crystal	space group	case	functional	result
Lu2CrTh3O12	Cmmm	-	r²SCAN	ρ 8.67 g/cm³; ΔE vs. competing phases 10 meV per atom; cohesive energy of the solid 7.13 eV atom⁻¹
ordered MnTe₀.₅S₀.₅	Pmn2₁	-	HSE	calculated E_gap 2.5 eV
MoO₂F	P4/mmm	-	r²SCAN, from the optical spectrum	Drude plasma frequency 4.45 eV
InGeTaO₆	P4₂nm	temperature: 300	r²SCAN	r2SCAN Boltzmann-transport lattice thermal conductivity κ_l along the best-conducting direction at 300 K 13.35 W m-1 K-1; isotope-pure κ_ph at T = 300 K, averaged over directions (BTE, r2SCAN) 13.21 W m-1 K-1; 4ph scattering rate Γ_4ph normalised by the total rate for heat-carrying modes at 300 K (BTE with r2SCAN force constants) 3.3 %; phonon MFP at 50% of cumulative κ_L at 300 K from the Boltzmann transport equation with r2SCAN 63.1 nm; r2SCAN-BTE κ_l ∥ a at 300 K 13.35 W m-1 K-1; lattice thermal cond. κ_latt ∥ b (T = 300 K, r2SCAN, Boltzmann eq.) 13.35 W m-1 K-1
Sn5Te6	R-3m	-	r²SCAN	rms Fermi velocity 4.43 10⁵ m/s; unscreened plasma frequency along a 2.68 eV; b-axis plasma frequency 2.68 eV; plasma energy along the c direction 2.10 eV
ZnBeO₂	I4̄2d	-	HSE	calculated E_gap 4.6 eV
Sr₃(AsO₄)₂	R3̄m	-	r²SCAN	total magnetic moment per atom 0.0 μB/atom
BaCd₁₇Pb	R3m	-	r²SCAN with the coupling to phonons	electronic specific heat coefficient γ calculated with r2SCAN 29.18 mJ/(mol K²)
MoSiP₂S	P3m1	-	r²SCAN+rVV10	shear elastic modulus 37 GPa; elastic modulus 92 GPa
MgAlAsSe	Pmn2₁	-	r²SCAN+rVV10	calculated E_gap 2.4 eV
ordered K₀.₅Na₀.₅SbSe₂	P1	-	HSE	calculated E_gap 1.7 eV
AlH2SBr3	P21	-	r²SCAN+rVV10	total magnetic moment per atom 0.0 μB/atom